Computed values

| Formula | Method | Remark | Result |
|---|---|---|---|
| a single W adatom on one layer of pseudomorphic Ru on Mo(110) | transition-state theory on RPBE | not checked against measurements; probably depends on the cell's size; the added element's arrangement is assumed; the prefactor is assumed, and may be tenfold off | rate constant kex(25 °C) per path for exchange with a surface atom 330000 s⁻¹; rate constant kex(100 °C) per path for exchange with a surface atom 1.2e+07 s⁻¹; rate constant kex(250 °C) per path for exchange with a surface atom 7.9e+08 s⁻¹; rate constant kex(400 °C) per path for exchange with a surface atom 8.5e+09 s⁻¹ |
| isolated Al adatom on Au(111) under 3% biaxial tensile strain | transition-state theory on PBEsol with r²SCAN+rVV10's prefactor | not checked against measurements; the adatom is metastable, as it's lower once it enters or rearranges the surface; the prefactor is assumed, and may be tenfold off | rate constant kex(25 °C) per path for exchange with a surface atom 2.5e+10 s⁻¹; rate constant kex(100 °C) per path for exchange with a surface atom 7.4e+10 s⁻¹; rate constant kex(250 °C) per path for exchange with a surface atom 2.6e+11 s⁻¹ |